Computed values

1. C5GeSi4 in Cm: PBE+D3(BJ) directionally averaged hole effective mass (harmonic mean) 0.467 m0
2. BiBr6Cs2Li in Fm-3m, +1% uniaxial strain along [111]: GLLB-SC directionally averaged hole effective mass (harmonic mean) 1.576 m0
3. Al2CdSe2Te2 in C2: LAK directionally averaged hole effective mass (harmonic mean) 0.395 m0
4. Ga3AlAs3Sb in Pmm2: LDA directionally averaged hole effective mass (harmonic mean) 0.084 m0, G_VRH 40.36 GPa, Young's modulus (Voigt–Reuss–Hill average) 101.3 GPa
5. CuLiO in I4/mmm, +1.12% shear strain between [110] and [001]: GGA-PBE directionally averaged hole effective mass (harmonic mean) 3.164 m0, E(ε) − E(0) 0.107 meV atom⁻¹, shearing stress (τ) 0.266 GPa
6. In2N5Sc3 in I4/mmm: RPBE (remark: doubtful) directionally averaged hole effective mass (harmonic mean) 0.393 m0
7. C2SiTi in P3m1, +2% biaxial strain in the (0001) plane: LDA directionally averaged hole effective mass (harmonic mean) 4.245 m0
8. caesium silver bismuth bromide in Fm-3m: GLLB-SC directionally averaged hole effective mass (harmonic mean) 0.396 m0
9. InN5Sc4 in R-3m, +3.38% shear strain between [0001] and [1-100]: GGA-PBEsol directionally averaged hole effective mass (harmonic mean) 0.384 m0, E(ε) − E(0) 4.969 meV atom⁻¹, shearing stress (τ) 4.109 GPa
10. ClCu3S3Te in R3m, +2% biaxial strain in the (0001) plane: WC (remark: doubtful) directionally averaged hole effective mass (harmonic mean) 0.834 m0
11. MgInAlO4 in R3m: GGA-PBEsol directionally averaged hole effective mass (harmonic mean) 2.563 m0, G_VRH 66.86 GPa, Young's modulus (Voigt–Reuss–Hill average) 176.8 GPa, elastic tensor component C11 254.0 GPa, elastic tensor component C12 131.4 GPa
12. Cd2MgO4Zn in P3m1: GGA-PBE (remark: doubtful: the gap is so narrow that the bands may be inverted) directionally averaged hole effective mass (harmonic mean) 0.335 m0
13. SnAsBr in P3m1: TPSS (remark: doubtful) directionally averaged hole effective mass (harmonic mean) 0.252 m0
14. Ga5In2P7 in R3m: GGA-PBEsol directionally averaged hole effective mass (harmonic mean) 0.235 m0
15. pseudobrookite magnesium dititanate, +2% biaxial strain in the (100) plane, other dimensions held: SCAN (remark: doubtful) directionally averaged hole effective mass (harmonic mean) 1.147 m0
16. cubic perovskite rubidium trifluorozincate in Pm-3m, +2% biaxial strain in the (110) plane: r²SCAN (remark: doubtful) directionally averaged hole effective mass (harmonic mean) 1.248 m0
17. P2PbSn in R3m, +1.5% biaxial strain in the (0001) plane: PBE+D3(BJ) directionally averaged hole effective mass (harmonic mean) 0.414 m0, E(ε) − E(0) 3.159 meV atom⁻¹, avg. in-plane stress (+ = tension) 1.100 GPa
18. In3BN4 in Pm: GGA-PBE (remark: doubtful: the gap is so narrow that the bands may be inverted) directionally averaged hole effective mass (harmonic mean) 0.111 m0
19. tritin tetranitride in I-43d: r²SCAN+D3(BJ) (remark: doubtful) directionally averaged hole effective mass (harmonic mean) 1.327 m0
20. ZnAl6SiN8 in Pm: GGA-PBEsol directionally averaged hole effective mass (harmonic mean) 1.123 m0
21. zinc-blende aluminium antimonide, -1.2% biaxial strain in the (111) plane: PBE+D3(BJ) directionally averaged hole effective mass (harmonic mean) 0.188 m0, E(ε) − E(0) 3.192 meV atom⁻¹, avg. in-plane stress (+ = tension) -1.482 GPa; vs measured: unstrained AlSb (F-43m): hole mass 0.4 m_e
22. MgO2Zn in P-3m1, -1.2% uniaxial strain along [11-20]: r²SCAN directionally averaged hole effective mass (harmonic mean) 1.297 m0, E(ε) − E(0) 1.173 meV atom⁻¹, σ (uniaxial, tension positive) -3.322 GPa
23. BiAs5Se2Te7, sheet, on the lattice of BiSb5Se2Te7: BLYP directionally averaged hole effective mass (harmonic mean) 0.919 m0
24. InGa2AlO6 in R3, +3% uniaxial strain along [1-100], other dimensions held: GGA-PBEsol (remark: doubtful) directionally averaged hole effective mass (harmonic mean) 1.566 m0
25. HfTiO4 in C2/m, -1.5% uniaxial strain along [010]: GGA-PBEsol (remark: doubtful) directionally averaged hole effective mass (harmonic mean) 1.116 m0
26. pre-perovskite PbTiO3 in I4/m, +2% uniaxial strain along [001]: LDA directionally averaged hole effective mass (harmonic mean) 1.272 m0
27. Mo4SSe7, atomically thin sheet, -1% biaxial strain in its plane: GFN1-xTB (tight binding) (remark: doubtful) directionally averaged hole effective mass (harmonic mean) 1.103 m0
28. H2CdGeO4 in Pm, -1% biaxial strain in the (001) plane: GGA-PBEsol directionally averaged hole effective mass (harmonic mean) 1.528 m0, E(ε) − E(0) 1.517 meV atom⁻¹, avg. in-plane stress (+ = tension) -2.365 GPa
29. 4H-carbon: GGA-PBEsol directionally averaged hole effective mass (harmonic mean) 0.475 m0; vs measured: C (diamond, Fd-3m): hole mass 0.75 m_e (298 K)
30. marcasite FeS2 in Pnnm, -1% biaxial strain in the (001) plane: GGA-PBE (remark: doubtful) directionally averaged hole effective mass (harmonic mean) 0.866 m0
31. Zn2InAl3O8 in R-3m, at 8 GPa: GGA-PBE directionally averaged hole effective mass (harmonic mean) 1.843 m0
32. diindium trioxide in P3121, -0.5% biaxial strain in the (11-20) plane: RPBE (remark: doubtful) directionally averaged hole effective mass (harmonic mean) 2.030 m0